Calculated properties

Calculations on NbGaPb4O8 in #65 (at 2 GPa) with DFT-r2SCAN yield a volume of 14 Å³ per atom.